Calculations on IrSi2 (Cmce) with PBEsol yield a Debye temperature derived from elastic moduli of 407.1 K.
With HSE06, we obtain for Ga2Co3Sr (P6/mmm) (remark: doubtful; without LO-TO splitting) a highest Γ-point phonon frequency of 240 cm-1.